Computed values

[PBEsol ΔSCF on r2SCAN+rVV10 geometries] amorphous HfO₂ with 6.7 F atoms/nm², surface O atom (bonded to Hf, and to Mo of the adsorbate; 2.5 Å below the adsorbate-free surface's top heavy atom) beside intact adsorbed MoF6, at a coverage of 0.84/nm² (remark: its lab check passed, but had no case like this; one small patch, and a learned potential made the glass; the surface is metastable, as it has a lower form; a bond of the surface opens; less sure, as electrons probably drifted into a level that the hole pulls down): core-level O 1s binding energy (from the vacuum level of the adsorbate-free surface, calibrated to one measured line) = 537.04 eV, core-level O 1s binding-energy shift (relative to the substrate's own line) = 1.26 eV
[r2SCAN ΔSCF on r2SCAN+rVV10 geometries] bare wurtzite ZnO(101̄0) surface, O atom (bonded to C, and to Zn of the surface) of intact adsorbed HCOOH, at a coverage of 0.75/nm² (remark: at best metastable, as a reacted form is lower): core-level O 1s binding energy (from the vacuum level of the adsorbate-free surface, calibrated to one measured line) = 536.10 eV, core-level O 1s binding-energy shift (relative to the substrate's own line) = 0.63 eV, initial-state part of the O 1s shift (relative to the substrate's own line) = -0.57 eV, final-state (screening) part of the O 1s shift (relative to the substrate's own line) = 1.20 eV
[HSE06 ΔSCF on r2SCAN+rVV10 geometries] α-cristobalite SiO2(101) with 4.9 single silanols per nm², O atom (in C9H24N3O3Zr; bonded to 2 O) of the adsorbed product of the step O-Zr(NEtMe)3* + O3 → O-Zr(NEtMe)2(NMeCHMe-OOOH)* (earlier: Zr(NEtMe)4 binds at O-H and loses NEtMe as HNEtMe), coverage 0.61 per nm² (remark: its lab check passed, but had no case like this; the product may have lower forms; less sure, as electrons probably drifted into a level that the hole pulls down): core-level O 1s binding energy (from the vacuum level of the adsorbate-free surface, calibrated to one measured line) = 540.68 eV, core-level O 1s binding-energy shift (relative to the substrate's own line) = 2.73 eV